Compound; Case; Functional; Remark; Formation energy at the metal gate Fermi level, chemical potentials from F₂ and O₂ molecules [eV]
F on O's site in a stack of monoclinic ZrO₂(010) between TiN(001) electrodes with 5.5 more O per nm²; 2.0 Å from the electrode's outer plane at interface 1, at a site bonded to 1 Ti + 2 Zr, 9.2×10¹³ per cm²; PBEsol; "one site in one model; not checked against measurements"; -0.80